{"formula": "AuPt", "sg": "P-6m2", "xc": "WC", "density of states within about 0.2 eV of the Fermi level [states/eV per atom]": 1.314, "mean Fermi velocity [10⁵ m/s]": 2.982}
{"formula": "Y2N", "sg": "P-3m1", "xc": "optB88-vdW", "density of states within about 0.2 eV of the Fermi level [states/eV per atom]": 1.135, "mean Fermi velocity [10⁵ m/s]": 2.470}